Calculated properties

trigonal TlRhMo2O8 [P-3m1]
functional: DFT (r2SCAN)
effective mass of electrons in the (001) plane: 2.0 m_e

TlYCrCl6 [C2]
functional: r²SCAN+U+rVV10
electron effective mass me* at 7° to [101]: 3.4 m_e
electron effective mass along b: 16 m_e

triclinic C14H18CdO12S2 [P-1]
functional: r²SCAN+rVV10
effective mass of electrons at an angle of 14° to the crystallographic b axis: 1.2 m_e
electron mass 16° off the ab-plane normal: 5.2 m_e
CB effective mass me* at 13° from the a* direction: 8.8 m_e

trigonal CaAg5SbO6 [P-31c]
functional: DFT (r2SCAN)
effective mass of electrons in the (001) plane: 0.49 m_e
effective electron mass in the c direction: 0.34 m_e

LiMoF4 [P21/c]
functional: r²SCAN+U
effective electron mass in the c direction: 1.3 m_e
electron effective mass along b: 1.8 m_e
electron effective mass m* parallel to the reciprocal axis a*: 38 m_e

tolbachite (CuCl2) [C2/m]
functional: r²SCAN+rVV10
CB effective mass me* at 29° from the a* direction: 3.0 m_e
electron effective mass along b: 7.3 m_e

ternary skutterudite Rh2Ge3Se3 [R-3]
functional: DFT (r2SCAN)
effective mass of electrons in the (001) plane: 1.2 m_e
effective electron mass in the c direction: 1.2 m_e

triclinic ordered Ge0.0625Si0.9375 [P1]
functional: DFT (r2SCAN)
CB effective mass me* at 10° from the a* direction: 0.27 m_e
electron effective mass perpendicular to that direction: 0.26 m_e

monoclinic Tl2YScTe4 [P2/m]
functional: r²SCAN+rVV10
electron effective mass along the a axis: 0.54 m_e
electron effective mass along b: 0.64 m_e
effective mass of electrons along the ab-plane normal: 24 m_e

monoclinic K2Li2NpSe4 [C2/m]
functional: r²SCAN+rVV10
electron effective mass along b: 2.2 m_e
electron effective mass along a direction 4° from [100]: 48 m_e

trigonal Gd2SiI2 [P-3m1]
functional: r²SCAN+rVV10
effective mass of electrons in the (001) plane: 0.27 m_e
effective electron mass in the c direction: 1.4 m_e

hexagonal AuGaO2 [P6_3/mmc]
functional: DFT (r2SCAN)
effective mass of electrons in the (001) plane: 0.52 m_e
effective electron mass in the c direction: 0.28 m_e

Ba2PuPoO6 [C2/m]
functional: DFT (r2SCAN)
CB effective mass me* at 14° from the a* direction: 1.7 m_e
electron effective mass at 14° from the c axis: 5.2 m_e
electron effective mass along b: 5.5 m_e

monoclinic Rb2KTl3F6 [C2/m]
functional: DFT (r2SCAN)
electron effective mass along b: 0.44 m_e
electron mass 28° off the ab-plane normal: 0.88 m_e
electron effective mass me* at 7° to [10−1]: 0.97 m_e

tetragonal CoMnCrO4 [P4_122]
functional: r²SCAN+U
effective mass of electrons in the (001) plane: 0.60 m_e
effective electron mass in the c direction: 1.6 m_e

orthorhombic PbH4Se [Cmcm]
functional: r²SCAN+rVV10
electron effective mass along the a axis: 0.13 m_e
effective electron mass in the c direction: 0.98 m_e
electron effective mass along b: 9.8 m_e